{"compound": "CsRbTe (cesium rubidium telluride)", "space_group": "No. 216", "method": "OFR2", "cell volume per atom [Å³/atom]": 53.4}